Simulation summary

HSE06 hybrid DFT run on gallium substituting for hafnium near the interface of amorphous HfO₂ on amorphous InGaZn₄O₇, a-HfO₂ side, 6.1 Å from interface 1, site with 7 O nearest neighbors (remark: one site in one model; a metastable level; this method missed its lab check; includes rebonding) finished: vertical transition level relative to the a-InGaZn₄O₇ valence band maximum, q = 0 → -1 = 2.87 eV, structural relaxation energy after vertical charging, q = 0 to q = -1 = 1.60 eV, ΔQ = (Σ m_i ΔR_i²)^½ between charge states 0 and -1 = 17.0 amu^½ Å
r2SCAN ΔSCF on r2SCAN+rVV10 geometries run on clean (111) surface of iridium, C atom (bonded to 3 H and N; one of 6 alike) of intact adsorbed HfCp(NMe2)3, surface coverage 0.98 nm⁻² (remark: its lab check passed, but had no case like this) finished: E_B(C 1s) (E_F = 0, calibrated to one experimental line) = 285.30 eV
RPBE-D3//r2SCAN+rVV10 run on AlMe2(OiPr) adsorbed on fluorinated α-Al2O3(0001), with 15.3 bridging F per nm², 0.73 intact molecules per nm² (remark: not checked against measurements; counts from the monomer, though the vapour can be largely dimers) finished: electronic adsorption energy ΔE_ads, exothermic negative = -0.47 eV
r2SCAN+rVV10 run on borophosphosilicate glass (Si₂₈B₆P₄O₇₅, B:P:Si = 3:2:14), reaction B-O + HF → B-F + H-O of one molecule with one B-O bond, for cleavage of one typical 1.36 Å bond between the B under attack (bound to 3 O) and the departing O (bound to 1 B and 1 Si, bond angle 124°) (remark: not checked against measurements; the glass is a bond-switching model) finished: energy of the molecular precursor state relative to the gas-phase molecule plus the empty glass = -0.46 eV